Relaxed structures from a DFT study of interstitial B at the Si core of the Frank partial of vacancy type in SiC (P63mc)

They can include metastable forms and reference structures, such as a clean host or a free molecule. Learned potentials proposed many of the starting structures, and made any amorphous part.

The defect in the dipole's cell (BC360Si360, charge -3), relaxed in r2SCAN:
721
Lattice="15.9459 -19.0004 0.0069 16.0182 19.0004 0.1043 0 0 12.3107" pbc="T T T"
Si 21.264 -10.889 0.049
C 15.938 -9.073 0.036
Si 14.18 -8.365 0.03
Si 19.474 -8.438 0.049
C 14.198 -6.486 0.049
C 21.253 -9.002 0.054
Si 24.8 -8.043 0.072
C 19.479 -6.552 0.063
C 24.801 -6.177 0.072
Si 15.984 -5.929 0.061
Si 21.235 -5.871 0.067
Si 26.517 -5.253 0.078
C 16.032 -4.059 0.087
C 21.245 -4.013 0.075
C 10.713 -3.708 0.062
Si 17.798 -3.436 0.085
Si 12.552 -3.336 0.091
C 17.871 -1.566 0.104
Si 16.136 -0.934 0.124
Si 21.346 -0.916 0.079
C 16.116 0.93 0.139
C 21.239 0.912 0.083
Si 19.527 1.544 0.104
C 8.989 2.861 0.119
C 14.292 3.409 0.142
C 19.492 3.419 0.109
Si 10.732 3.741 0.146
Si 21.263 3.97 0.098
Si 16.034 4.055 0.123
C 10.689 5.601 0.112
Si 7.116 5.74 0.07
C 21.281 5.842 0.097
C 16.011 5.93 0.108
Si 23.084 6.312 0.097
Si 12.459 6.373 0.111
Si 17.776 6.568 0.1
C 7.128 7.649 0.069
C 12.47 8.251 0.096
C 17.769 8.462 0.089
Si 10.661 8.68 0.089
Si 15.994 9.078 0.09
C 10.665 10.56 0.075
C 12.694 -1.511 0.163
Si 10.984 -0.871 0.218
Si 14.387 1.549 0.174
C 11.043 0.917 0.276
Si 9.221 1.018 0.388
Si 6.345 0.234 1.227
C 25.332 0.351 1.283
C 8.002 -3.32 1.41
Si 4.456 -2.303 1.436
C 4.494 -0.36 1.369
C 16.786 -16.753 1.498
C 18.62 -14.201 1.534
C 13.237 -14.035 1.529
Si 15.031 -13.491 1.533
C 9.73 -11.101 1.537
C 7.947 -8.387 1.515
Si 11.516 -8.147 1.549
C 6.168 -5.676 1.488
Si 7.972 -5.224 1.471
C 2.631 -2.903 1.464
Si 0.786 0.324 1.461
C 6.352 2.286 1.488
Si 2.661 2.875 1.488
Si 20.404 -13.522 1.557
C 15.045 -11.568 1.555
C 20.402 -11.591 1.581
Si 18.608 -11 1.569
Si 13.288 -10.822 1.551
C 18.599 -9.099 1.583
C 13.269 -8.927 1.563
C 23.925 -8.754 1.608
Si 16.831 -8.457 1.58
Si 22.119 -8.31 1.598
C 16.845 -6.568 1.598
C 22.115 -6.446 1.606
C 11.522 -6.263 1.561
Si 18.612 -5.937 1.604
Si 13.342 -5.831 1.589
Si 23.865 -5.715 1.61
C 18.647 -4.066 1.621
C 13.4 -3.982 1.626
C 23.832 -3.903 1.613
Si 15.186 -3.417 1.63
Si 20.402 -3.405 1.619
Si 9.819 -3.012 1.604
Si 25.476 -2.968 1.619
C 29.109 -2.933 1.606
C 20.489 -1.546 1.632
Si 24.139 -1.114 1.572
Si 18.734 -0.935 1.642
C 30.898 -0.306 1.59
Si 27.166 0.533 1.576
Si 22.119 1.465 1.614
C 27.355 2.527 1.631
Si 29.179 3.024 1.622
Si 8.035 3.302 1.634
C 22.091 3.334 1.642
Si 23.89 3.737 1.642
Si 18.646 4.051 1.647
C 8.03 5.214 1.62
C 23.936 5.616 1.635
C 18.642 5.93 1.639
Si 25.754 5.99 1.635
Si 9.777 6.093 1.644
Si 15.128 6.535 1.645
Si 20.422 6.501 1.632
C 9.799 7.977 1.63
Si 7.982 8.369 1.61
C 15.124 8.422 1.632
C 20.419 8.388 1.625
Si 23.997 8.718 1.629
Si 13.331 8.942 1.632
Si 18.659 9.075 1.625
C 13.32 10.84 1.618
C 18.644 10.975 1.614
Si 11.511 11.302 1.613
Si 22.205 11.413 1.613
Si 16.86 11.634 1.614
C 11.496 13.215 1.606
C 16.844 13.554 1.602
Si 13.216 14.096 1.605
Si 18.641 14.176 1.591
Si 14.97 16.759 1.589
C 15.278 -1.553 1.664
Si 13.553 -0.915 1.698
C 13.565 0.926 1.726
C 18.676 0.928 1.651
Si 16.952 1.56 1.672
C 11.679 3.319 1.695
C 16.893 3.439 1.662
Si 13.411 3.988 1.679
C 13.373 5.84 1.653
C 9.956 -1.181 1.787
B 23.961 0.875 1.849
Si 11.827 1.505 1.788
C 8.768 -0.073 2.034
C 7.29 -0.564 2.6
Si 7.183 -2.51 2.903
Si 3.57 0.3 2.939
C 14.043 -16.692 3.048
Si 15.874 -16.104 3.042
C 8.836 -5.95 3.028
Si 5.316 -4.945 3.02
C 5.35 -3.004 2.982
C 1.723 -0.325 2.984
C 3.589 2.235 3.017
Si 5.406 2.901 3.036
C 15.916 -14.172 3.068
Si 17.714 -13.561 3.077
Si 12.383 -13.298 3.07
C 17.718 -11.638 3.103
C 12.388 -11.379 3.087
Si 15.944 -10.971 3.098
Si 21.264 -10.889 3.127
Si 10.638 -10.571 3.077
C 15.937 -9.072 3.113
C 21.253 -9.002 3.133
C 10.603 -8.675 3.081
Si 14.18 -8.365 3.107
Si 19.474 -8.438 3.127
Si 24.8 -8.044 3.149
Si 8.849 -7.85 3.053
C 19.479 -6.552 3.142
C 14.198 -6.486 3.126
C 24.8 -6.178 3.149
Si 15.984 -5.928 3.139
Si 21.235 -5.871 3.147
Si 10.663 -5.572 3.098
Si 26.518 -5.259 3.149
C 10.713 -3.708 3.14
Si 28.154 -2.322 3.144
C 28.054 -0.268 3.136
Si 29.957 0.353 3.132
C 5.383 4.869 3.088
Si 7.116 5.74 3.147
C 7.128 7.649 3.147
Si 19.541 11.586 3.15
C 14.149 13.494 3.144
C 19.532 13.506 3.133
Si 15.93 14.192 3.139
C 15.906 16.117 3.126
Si 17.732 16.753 3.108
C 16.032 -4.059 3.164
C 21.247 -4.013 3.159
Si 17.799 -3.436 3.164
Si 12.552 -3.336 3.168
Si 22.988 -3.333 3.167
C 26.487 -3.334 3.151
C 17.872 -1.564 3.183
C 12.694 -1.511 3.241
C 23.137 -1.47 3.187
Si 16.136 -0.934 3.202
Si 21.358 -0.91 3.178
C 16.117 0.931 3.219
C 21.241 0.923 3.179
Si 19.524 1.547 3.188
C 8.99 2.861 3.197
Si 26.538 3.321 3.185
C 14.293 3.41 3.22
C 19.487 3.422 3.187
Si 10.733 3.741 3.223
Si 21.252 3.984 3.179
Si 16.035 4.055 3.202
C 26.607 5.254 3.172
C 10.69 5.601 3.19
C 16.012 5.93 3.186
C 21.277 5.851 3.171
Si 23.081 6.32 3.171
Si 12.459 6.373 3.189
Si 17.776 6.568 3.178
C 23.079 8.203 3.166
C 12.47 8.251 3.174
C 17.77 8.462 3.167
Si 10.661 8.68 3.167
Si 21.325 8.951 3.163
Si 15.995 9.078 3.168
C 10.665 10.559 3.152
C 21.306 10.845 3.153
C 15.976 10.98 3.155
Si 14.175 11.556 3.154
Si 10.984 -0.871 3.296
Si 14.387 1.549 3.253
C 24.701 3.159 3.254
C 11.043 0.917 3.354
Si 9.221 1.018 3.466
Si 24.258 1.412 3.657
Si 6.345 0.234 4.305
C 4.494 -0.359 4.446
Si 7.971 -5.224 4.548
C 8.002 -3.32 4.488
C 2.631 -2.903 4.541
Si 4.456 -2.303 4.512
Si 0.787 0.324 4.535
C 16.787 -16.753 4.574
C 18.62 -14.201 4.611
C 13.238 -14.034 4.606
Si 15.033 -13.49 4.611
Si 20.404 -13.522 4.634
C 15.045 -11.567 4.632
C 9.736 -11.089 4.616
Si 18.608 -11 4.647
Si 13.289 -10.821 4.628
C 13.269 -8.926 4.64
C 7.947 -8.385 4.593
Si 11.516 -8.146 4.626
C 11.522 -6.263 4.638
C 6.167 -5.675 4.565
C 6.352 2.286 4.565
Si 2.662 2.875 4.565
C 20.402 -11.591 4.659
C 18.599 -9.099 4.661
C 23.926 -8.754 4.686
Si 16.831 -8.457 4.657
Si 22.119 -8.31 4.676
C 16.845 -6.568 4.676
C 22.118 -6.446 4.685
Si 18.612 -5.937 4.683
Si 13.341 -5.831 4.667
Si 23.87 -5.721 4.691
C 18.646 -4.066 4.7
C 13.4 -3.982 4.703
C 23.849 -3.912 4.699
Si 15.186 -3.416 4.708
Si 20.399 -3.403 4.699
Si 9.819 -3.012 4.682
Si 25.492 -2.976 4.694
C 29.111 -2.934 4.681
C 15.278 -1.553 4.742
C 20.484 -1.548 4.712
Si 24.224 -1.104 4.708
Si 18.734 -0.933 4.723
C 30.9 -0.307 4.665
Si 27.192 0.53 4.696
C 18.682 0.93 4.734
Si 22.138 1.541 4.723
C 27.375 2.522 4.707
Si 29.189 3.024 4.697
Si 8.035 3.302 4.711
C 16.894 3.439 4.742
C 22.076 3.401 4.732
Si 18.647 4.051 4.73
C 8.03 5.214 4.697
C 23.928 5.686 4.732
C 13.373 5.84 4.73
C 18.643 5.931 4.719
Si 25.758 6.007 4.715
Si 9.777 6.093 4.721
Si 15.129 6.535 4.723
Si 20.422 6.503 4.715
C 9.799 7.977 4.708
Si 7.982 8.369 4.688
C 15.125 8.422 4.709
C 20.42 8.39 4.705
Si 23.995 8.721 4.707
Si 13.331 8.942 4.709
Si 18.659 9.075 4.703
C 13.32 10.841 4.695
C 18.643 10.975 4.692
Si 11.51 11.302 4.69
Si 22.204 11.415 4.69
Si 16.86 11.635 4.691
C 11.495 13.215 4.684
C 16.844 13.555 4.679
Si 13.217 14.095 4.681
Si 18.64 14.177 4.669
Si 14.972 16.758 4.666
Si 13.553 -0.915 4.776
C 25.304 0.431 4.792
C 13.565 0.926 4.804
Si 16.956 1.561 4.753
C 11.68 3.319 4.772
Si 23.871 3.846 4.762
Si 13.411 3.988 4.757
C 9.956 -1.181 4.864
Si 11.827 1.505 4.866
C 8.768 -0.073 5.112
C 7.29 -0.564 5.677
Si 7.183 -2.51 5.981
Si 3.571 0.301 6.016
C 14.052 -16.69 6.125
Si 15.879 -16.102 6.121
C 15.918 -14.171 6.145
Si 12.388 -13.295 6.149
Si 8.849 -7.849 6.131
C 8.835 -5.949 6.106
Si 5.316 -4.945 6.098
C 5.35 -3.003 6.06
C 1.724 -0.324 6.061
C 3.59 2.235 6.094
Si 5.406 2.9 6.113
Si 17.715 -13.561 6.154
C 17.719 -11.638 6.18
C 12.39 -11.376 6.164
Si 15.944 -10.97 6.175
Si 21.264 -10.889 6.205
Si 10.641 -10.567 6.156
C 15.938 -9.072 6.19
C 21.253 -9.001 6.211
C 10.604 -8.672 6.16
Si 14.18 -8.364 6.184
Si 19.475 -8.437 6.205
Si 24.801 -8.045 6.229
C 19.482 -6.55 6.219
C 14.198 -6.486 6.204
C 24.804 -6.18 6.23
Si 15.984 -5.928 6.217
Si 21.239 -5.867 6.224
Si 10.663 -5.571 6.176
Si 26.522 -5.259 6.232
C 16.032 -4.059 6.242
C 21.253 -4.006 6.234
C 10.712 -3.708 6.218
Si 17.798 -3.435 6.242
Si 12.551 -3.336 6.246
Si 22.995 -3.317 6.233
C 26.496 -3.335 6.232
Si 28.166 -2.323 6.223
C 23.155 -1.433 6.239
Si 21.36 -0.903 6.245
C 28.094 -0.27 6.219
Si 29.972 0.352 6.212
Si 26.549 3.327 6.246
C 5.383 4.869 6.165
C 26.611 5.261 6.25
Si 7.116 5.74 6.225
C 7.128 7.649 6.224
C 17.77 8.463 6.245
Si 10.662 8.679 6.245
Si 21.322 8.958 6.244
Si 15.994 9.078 6.246
C 10.666 10.558 6.23
C 21.304 10.849 6.231
C 15.976 10.981 6.233
Si 14.176 11.556 6.232
Si 19.54 11.589 6.228
C 14.149 13.494 6.221
C 19.531 13.507 6.211
Si 15.931 14.192 6.216
C 15.908 16.117 6.203
Si 17.732 16.753 6.185
C 17.87 -1.565 6.261
C 12.694 -1.511 6.318
Si 16.135 -0.934 6.28
C 16.12 0.931 6.297
C 21.265 0.921 6.264
Si 14.389 1.549 6.331
Si 19.542 1.545 6.273
C 8.989 2.861 6.274
C 24.718 3.111 6.263
C 14.293 3.41 6.298
C 19.488 3.422 6.271
Si 10.732 3.741 6.301
Si 21.25 3.988 6.276
Si 16.035 4.055 6.281
C 10.69 5.601 6.267
C 16.011 5.93 6.264
C 21.275 5.859 6.262
Si 23.073 6.346 6.263
Si 12.459 6.373 6.267
Si 17.776 6.568 6.257
C 23.075 8.22 6.251
C 12.47 8.251 6.251
Si 10.984 -0.871 6.373
C 11.043 0.917 6.431
Si 24.473 1.257 6.351
Si 9.221 1.018 6.543
Si 6.345 0.234 7.382
C 4.494 -0.359 7.524
C 6.167 -5.674 7.644
Si 7.972 -5.223 7.627
C 8.002 -3.32 7.566
C 2.631 -2.902 7.619
Si 4.456 -2.302 7.591
Si 0.793 0.324 7.614
C 6.352 2.286 7.643
Si 2.663 2.876 7.643
C 16.79 -16.753 7.652
C 18.621 -14.2 7.689
C 13.242 -14.03 7.684
Si 15.035 -13.488 7.689
Si 20.405 -13.521 7.712
C 15.047 -11.566 7.71
C 20.402 -11.59 7.736
C 9.735 -11.089 7.693
Si 18.608 -10.999 7.725
Si 13.29 -10.82 7.706
C 18.599 -9.098 7.738
C 13.269 -8.925 7.718
Si 16.831 -8.456 7.735
C 7.948 -8.381 7.672
Si 11.516 -8.145 7.705
C 11.522 -6.262 7.716
Si 13.341 -5.831 7.744
C 30.911 -0.307 7.743
Si 18.64 14.177 7.747
Si 14.977 16.758 7.744
C 23.926 -8.755 7.764
Si 22.12 -8.309 7.754
C 16.845 -6.567 7.753
C 22.12 -6.443 7.762
Si 18.613 -5.936 7.76
Si 23.87 -5.712 7.766
C 18.647 -4.065 7.776
C 13.4 -3.982 7.781
C 23.847 -3.898 7.769
Si 15.185 -3.417 7.785
Si 20.402 -3.401 7.774
Si 9.819 -3.012 7.76
Si 25.491 -2.958 7.77
C 29.117 -2.936 7.76
C 15.276 -1.554 7.819
C 20.489 -1.546 7.783
Si 24.231 -1.067 7.774
Si 18.738 -0.934 7.797
C 25.348 0.445 7.781
Si 27.218 0.527 7.768
C 18.688 0.927 7.811
Si 22.271 1.473 7.798
Si 16.961 1.561 7.83
C 27.385 2.53 7.777
Si 29.195 3.028 7.773
Si 8.035 3.303 7.789
C 11.679 3.32 7.85
C 22.11 3.35 7.796
C 16.893 3.439 7.82
Si 23.892 3.804 7.796
Si 13.41 3.988 7.834
Si 18.646 4.05 7.81
C 8.03 5.214 7.775
C 23.938 5.661 7.79
C 13.373 5.84 7.808
C 18.641 5.931 7.798
Si 25.76 6.007 7.791
Si 9.777 6.093 7.799
Si 15.128 6.535 7.801
Si 20.419 6.506 7.797
C 9.799 7.977 7.785
Si 7.982 8.369 7.766
C 15.125 8.422 7.787
C 20.417 8.393 7.785
Si 23.997 8.727 7.788
Si 13.331 8.942 7.787
Si 18.658 9.077 7.782
C 13.321 10.841 7.773
C 18.643 10.976 7.77
Si 11.511 11.302 7.769
Si 22.204 11.416 7.769
Si 16.86 11.635 7.769
C 11.498 13.214 7.764
C 16.843 13.555 7.757
Si 13.219 14.094 7.76
C 9.956 -1.181 7.942
Si 13.552 -0.915 7.853
C 13.565 0.926 7.881
Si 11.827 1.505 7.944
C 8.768 -0.073 8.189
C 7.29 -0.564 8.755
C 5.35 -3.003 9.138
Si 7.183 -2.51 9.059
C 1.725 -0.324 9.14
Si 3.571 0.301 9.095
C 14.054 -16.69 9.202
Si 15.88 -16.102 9.198
C 15.919 -14.171 9.223
Si 17.716 -13.56 9.232
Si 12.389 -13.295 9.227
C 12.391 -11.376 9.242
Si 10.641 -10.568 9.234
C 10.604 -8.673 9.239
Si 8.85 -7.848 9.211
C 8.836 -5.949 9.185
Si 5.316 -4.945 9.176
Si 24.459 1.267 9.228
C 3.589 2.235 9.173
Si 5.406 2.901 9.191
C 5.383 4.869 9.243
C 17.719 -11.637 9.258
Si 15.945 -10.97 9.253
Si 21.264 -10.889 9.283
C 15.938 -9.072 9.268
C 21.253 -9.001 9.287
Si 14.18 -8.364 9.263
Si 19.474 -8.437 9.282
Si 24.801 -8.044 9.304
C 19.481 -6.55 9.297
C 14.197 -6.486 9.281
C 24.804 -6.178 9.303
Si 15.984 -5.929 9.294
Si 21.238 -5.866 9.301
Si 10.663 -5.571 9.255
Si 26.522 -5.255 9.308
C 16.031 -4.059 9.319
C 21.253 -4.007 9.31
C 10.713 -3.708 9.296
Si 17.797 -3.436 9.317
Si 12.552 -3.336 9.324
Si 22.994 -3.315 9.307
C 26.495 -3.33 9.308
Si 28.169 -2.323 9.3
C 17.868 -1.566 9.334
C 23.15 -1.433 9.303
Si 21.356 -0.902 9.322
C 28.113 -0.273 9.29
Si 29.98 0.351 9.289
C 21.268 0.916 9.333
Si 19.549 1.54 9.347
C 24.726 3.114 9.317
Si 26.552 3.325 9.319
C 19.495 3.418 9.344
Si 21.265 3.966 9.334
C 26.615 5.261 9.326
C 10.689 5.601 9.345
Si 7.116 5.74 9.302
C 21.28 5.843 9.33
C 16.01 5.93 9.342
Si 23.08 6.327 9.328
Si 12.459 6.373 9.344
Si 17.774 6.568 9.335
C 7.128 7.649 9.302
C 23.077 8.208 9.324
C 12.47 8.251 9.329
C 17.769 8.463 9.323
Si 10.661 8.68 9.323
Si 21.324 8.954 9.321
Si 15.994 9.078 9.324
C 10.666 10.559 9.308
C 21.306 10.847 9.309
C 15.975 10.981 9.311
Si 14.176 11.556 9.31
Si 19.541 11.588 9.306
C 14.149 13.494 9.301
C 19.532 13.507 9.289
Si 15.931 14.192 9.295
C 15.908 16.117 9.283
Si 17.733 16.753 9.264
C 12.694 -1.511 9.396
Si 16.134 -0.934 9.355
C 16.118 0.93 9.372
Si 14.388 1.549 9.407
C 8.989 2.861 9.352
C 14.292 3.409 9.376
Si 10.732 3.741 9.379
Si 16.034 4.055 9.358
Si 10.984 -0.871 9.451
C 11.042 0.917 9.508
Si 9.221 1.018 9.621
Si 6.345 0.234 10.461
C 8.002 -3.32 10.644
C 4.494 -0.359 10.602
C 16.787 -16.753 10.732
C 7.947 -8.387 10.749
C 6.168 -5.675 10.721
Si 7.972 -5.223 10.705
C 2.631 -2.903 10.698
Si 4.456 -2.303 10.669
Si 0.791 0.324 10.694
C 25.316 0.441 10.7
C 6.352 2.286 10.721
Si 2.662 2.876 10.722
C 18.621 -14.2 10.767
C 13.24 -14.033 10.762
Si 15.034 -13.489 10.767
Si 20.405 -13.522 10.79
C 15.046 -11.567 10.788
C 20.402 -11.59 10.814
C 9.735 -11.094 10.77
Si 18.608 -10.999 10.802
Si 13.289 -10.821 10.784
C 18.599 -9.099 10.816
C 13.269 -8.926 10.796
C 23.926 -8.754 10.841
Si 16.831 -8.457 10.812
Si 22.119 -8.309 10.831
Si 11.516 -8.147 10.783
C 16.844 -6.568 10.83
C 22.118 -6.445 10.839
C 11.522 -6.263 10.794
Si 18.611 -5.938 10.837
Si 13.341 -5.831 10.822
Si 23.869 -5.717 10.84
C 23.848 -3.908 10.841
Si 20.397 -3.406 10.849
Si 9.819 -3.012 10.837
Si 25.487 -2.96 10.848
C 29.113 -2.935 10.841
Si 24.22 -1.077 10.826
C 30.909 -0.306 10.824
Si 27.205 0.522 10.81
Si 29.191 3.024 10.85
Si 7.982 8.37 10.843
C 18.644 10.975 10.847
Si 11.51 11.304 10.847
Si 22.205 11.414 10.846
Si 16.86 11.634 10.847
C 11.495 13.218 10.842
C 16.844 13.555 10.835
Si 13.217 14.096 10.839
Si 18.641 14.176 10.825
Si 14.974 16.759 10.824
C 18.644 -4.068 10.853
C 13.4 -3.982 10.859
Si 15.186 -3.417 10.863
C 15.278 -1.554 10.897
C 20.477 -1.552 10.855
Si 13.553 -0.915 10.931
Si 18.73 -0.935 10.871
C 18.678 0.926 10.883
Si 22.221 1.481 10.88
Si 16.955 1.56 10.904
C 27.381 2.522 10.851
Si 8.035 3.302 10.866
C 11.679 3.319 10.928
C 16.895 3.439 10.896
C 22.105 3.354 10.871
Si 23.893 3.796 10.852
Si 13.41 3.988 10.912
Si 18.649 4.049 10.881
C 8.03 5.214 10.853
C 23.939 5.652 10.862
C 13.372 5.84 10.886
C 18.643 5.93 10.873
Si 25.761 6 10.867
Si 9.776 6.093 10.877
Si 15.127 6.535 10.879
Si 20.424 6.497 10.867
C 9.799 7.977 10.863
C 15.124 8.422 10.865
C 20.42 8.386 10.86
Si 23.997 8.718 10.864
Si 13.33 8.943 10.865
Si 18.66 9.074 10.859
C 13.319 10.842 10.851
C 9.956 -1.181 11.02
C 13.565 0.926 10.958
Si 11.827 1.504 11.021
C 8.768 -0.074 11.267
C 7.29 -0.565 11.833
Si 7.183 -2.51 12.137
Si 24.511 1.257 12.15
C 5.35 -3.004 12.216
C 1.723 -0.325 12.219
Si 3.571 0.301 12.174
C 14.043 -16.69 12.283
Si 15.875 -16.103 12.278
C 15.917 -14.172 12.301
Si 17.714 -13.561 12.31
Si 12.385 -13.299 12.305
C 17.718 -11.638 12.335
C 12.388 -11.379 12.319
Si 15.944 -10.971 12.331
Si 10.638 -10.573 12.312
C 10.603 -8.676 12.316
Si 8.849 -7.851 12.287
C 8.836 -5.95 12.261
Si 10.663 -5.572 12.332
Si 5.316 -4.945 12.253
C 23.122 -1.466 12.345
C 3.589 2.235 12.251
Si 5.406 2.9 12.269
C 5.383 4.869 12.321
Si 17.732 16.753 12.342
Si 22.985 -3.331 12.372
C 26.485 -3.326 12.39
Si 28.159 -2.316 12.379
C 28.085 -0.269 12.364
Si 29.964 0.351 12.365
C 24.718 3.093 12.375
Si 26.546 3.317 12.392
C 26.609 5.252 12.405
C 23.08 8.197 12.403
Si 21.326 8.949 12.397
C 21.307 10.844 12.386
C 15.975 10.981 12.388
Si 14.175 11.556 12.388
Si 19.542 11.586 12.383
C 14.149 13.494 12.379
C 19.532 13.506 12.366
Si 15.931 14.192 12.373
C 15.907 16.117 12.361
